Simulation summary

| compound | symmetry | case | method | remark | result |
|---|---|---|---|---|---|
| SrCu2Se2 | P-3m1 | (11-20) surface, 6.2 Å film | HISS | - | IP 4.6 eV |
| Rb2OsF2Cl4 | C2/m | neutral Os-on-Rb antisite, 36-atom cell | hybrid DFT (HSE06) | - | calculated highest occupied to lowest unoccupied eigenvalue gap 1.283 eV; cell spin magnetic moment 7 Bohr magnetons; maximum spin magnetic moment on a single atom 1.169 Bohr magnetons |
| TiIr7 | Fm-3m | rhodium atom occupying an iridium lattice site (next to 10 Ir and 2 Ti), 1 in 28 | DFT-PBEsol | - | substitutional energy 0.0 eV |
| Pd2Si | Fm-3m | As substituting for Si, 1 in 8 | AM05 | doubtful: it includes the strain energy of another functional's geometry | substitutional energy 1.2 eV |
| Cd2ZnSeTe2 | Cm | - | MACE-MPA-0 (machine-learned potential) | - | lowest Γ-point phonon frequency excluding acoustic modes (imaginary reported as negative) 39.86 cm-1 |
| CsRb2Ag3As2 | R-3m | - | hybrid DFT (HSE06) | - | K0 21 GPa |
| MnPt2Al | - | thin film exposing the (110) face, about 12 Å thick | DFT-PBEsol | not the ground state | DOS within ~0.2 eV of EF 0.444 states/eV per atom; spin polarisation near the Fermi level -19.41 %; maximum spin magnetic moment on a single atom 4.201 Bohr magnetons |
| Pt4NiCu4 | - | (001) film, about 7 Å thick (on the ordered crystal's own axes), with Ag for the outermost Cu | DFT (r2SCAN) | - | calculated Eg 0.0 eV |
| Rb2PtH6(110) | Fm-3m | 6.0 Å film | DFT (r2SCAN) | - | CBM depth below vacuum 0.9 eV |
| HfPtZn | P-62m | - | hybrid DFT (HSE06) | - | second-order elastic constant C33 191.5 GPa; second-order elastic constant C44 77.88 GPa; Poisson's ratio from the Hill-averaged bulk and shear moduli 0.339 |
| Zr3CP(100) | Cmcm | 3.4 Å film | DFT-PBEsol | - | surface energy 2.2 J m-2 |
| Rh4Zn3Sb | I4/mmm | - | DFT-PBEsol | - | atomic volume 14 A^3/atom |
| Ti3MoRu2 | P4/mmm | - | DFT (r2SCAN) | - | a-axis length 3.078 angstrom; lattice parameter c 9.396 angstrom; mass density 8.238 g cm⁻³; average nearest-neighbour interatomic distance 2.672 angstrom; smallest interatomic separation 2.659 angstrom |
| lithium metaplumbate | - | thin film exposing the (010) face, about 14 Å thick | vdW-DF-cx | - | calculated Eg 0.9 eV |
| ScTa2Al4 | I4/mmm | - | r2SCAN+rVV10 | - | DOS within ~0.4 eV of EF 0.421 states/eV per atom |
| NbMo2 | P-3m1 | - | DFT (r2SCAN) | - | formation energy -0.1 eV per atom |